Task: estimate the PBEsol result for LiNbS₃ (Cc, no. 9) (at 16 gigapascals).
Answer: enthalpy relative to the R-3c structure -127.5 meV/atom